Simulation summary

HSE06 run on ordered CsZn0.5Cd0.5As (P-4m2) finished: excess enthalpy over a mechanical mixture of P4/nmm CsCdAs and P4/nmm CsZnAs = 20.07 meV per atom